Compound & Method & Remark & Result \\
\hline
Co$_{2}$MnSi(211) (Fm$\bar{3}$m)/Y$_{2}$SiO$_{5}$(11$\bar{1}$) (C2/c) stack & r²SCAN+rVV10 with HSE06 band edges & this method failed a lab check: a barrier's change between two metals on one substrate & electron Schottky barrier 2.47 eV; hole Schottky barrier 4.09 eV \\
Cu(111) on MoSi2(110) (molybdenum disilicide structure) & r²SCAN+rVV10 & - & ideal work of separation 3.23 J/m^2; W$_{adh}$ (upper limit 2 × metal surface energy) 3.23 J/m^2; wetting angle 42 °; interfacial spacing d 2.06 Å \\
single-layer WSSe (S side down) on a Pt(100) electrode & r²SCAN+rVV10 & - & unrelaxed work of separation W$_{sep}$ 1.494 J/m^2; height of the monolayer above the substrate surface 2.259 Å; contact work function 5.826 eV; change in vacuum level upon adsorption of the 2D material -1.637 eV \\
Sr$_{2}$In$_{2}$O$_{5}$(100) (Ima2) with a NiSb(10$\bar{1}$1) (P6$_{3}$/mmc) overlayer & r²SCAN+rVV10 & - & minimum interfacial distance 1.82 Å; interface dipole (ID) -0.13 eV \\